{"formula": "Hg5Cu", "sg": "P4/mmm", "xc": "optB88-vdW", "formation energy [eV per atom]": 0.12}
{"formula": "TiNi2Cu", "sg": "P4/mmm", "xc": "RPA@r²SCAN", "formation energy [eV per atom]": -0.29}
{"formula": "AuAg", "sg": "P-6m2", "xc": "HSE06 hybrid DFT", "remark": "doubtful: it includes the strain energy of another functional's geometry", "formation energy [eV per atom]": -0.04, "experiment": "Ag0.5Au0.5 (alloy, Fm-3m): formation enthalpy -0.95 kcal/mol (solid solution)"}
{"formula": "ordered BaS0.2Se0.8", "sg": "Immm", "xc": "HSE06 hybrid DFT", "remark": "doubtful: it includes the strain energy of another functional's geometry", "formation energy [eV per atom]": -2.30}
{"formula": "MgAg2SnS4", "sg": "I-4", "xc": "r2SCAN meta-GGA", "formation energy [eV per atom]": -0.67}
{"formula": "CaAgAsO4", "sg": "Cmcm", "xc": "MACE-MPA-0+D3(BJ) (machine-learned potential)", "formation energy [eV per atom]": -1.85}
{"formula": "KAlS2", "sg": "P-4m2", "xc": "DFT-LDA", "formation energy [eV per atom]": -1.31}
{"formula": "KLi2Sb", "sg": "R3m", "xc": "PET-OMat-S+D3(BJ) (machine-learned potential)", "formation energy [eV per atom]": -0.54}
{"formula": "Pb3CdS4", "sg": "C2/m", "xc": "DFT-LDA", "formation energy [eV per atom]": -0.60}
{"formula": "NbTiC2", "sg": "Pmmn", "xc": "r2SCAN meta-GGA", "formation energy [eV per atom]": -0.90}
{"formula": "CaBi2O4", "sg": "R-3m", "xc": "rVV10", "formation energy [eV per atom]": -1.83}
{"formula": "SiCO2Cl", "sg": "C2/m", "xc": "DFT (PBEsol)", "formation energy [eV per atom]": -1.02}
{"formula": "A15 Ti3Ir", "xc": "DFT-LDA", "formation energy [eV per atom]": -0.62}
{"formula": "In3Ga2P2As3", "sg": "R3m", "xc": "r²SCAN+D3(BJ)-ATM+SOC", "formation energy [eV per atom]": -0.37}
{"formula": "Sr8SbAs3", "sg": "Amm2", "xc": "MACE-MPA-0 (machine-learned potential)", "formation energy [eV per atom]": -0.83}
{"formula": "wurtzite BeTe", "xc": "DFT (PBEsol)", "formation energy [eV per atom]": -0.34}